DFT results

orthorhombic Cu5Co6Ga (space group Cmmm) was studied in hybrid DFT (HSE06) (remark: doubtful: it relaxed to a cell whose proportions differ from the given one's by over 8%), where its formation energy per atom equals -0.09 eV/atom.
Within DFT (PBEsol), hexagonal SrPtO3 (space group P6322) is found to have a formation energy per atom of -1.61 eV/atom.